In₃PAsSb (space group Cm), (0 1 0) surface plane, t_film = 8.9 Å
functional: HSE
E_vac − E_VBM: 5.26 eV

Hf₂ZrSe₆ (space group C2/m), neutral zirconium-on-hafnium antisite, 27-atom simulation cell, with respect to the elemental phases
functional: r2SCAN+rVV10
remark: doubtful: it includes the strain energy of another functional's geometry
defect formation enthalpy ΔH_f: -0.05 eV